With r2SCAN+SOC, we obtain for TaZrC2 in P4/nmm a volume of 12 Å³ per atom.
With r²SCAN, we obtain for Al5Cr4 in I4/mmm (remark: doubtful) a volume of 15 Å³ per atom.